wurtzite OZn in P63mc, sodium-copper pair (Na_Zn–Cu_Zn), charge 0, spin 1, about Cs symmetry, nucleus: Zn with 4 O at 1.95 to 2.03 Å, 3.22 Å from the atom with the most spin, mean of 2 alike
functional: DD-PBE0 on HSE06 geometries
⁶⁷Zn electric quadrupole coupling e²qQ/h: 13.2 MHz
∫(ρ↑ − ρ↓) dV over the atom's Voronoi cell: 0.004 electrons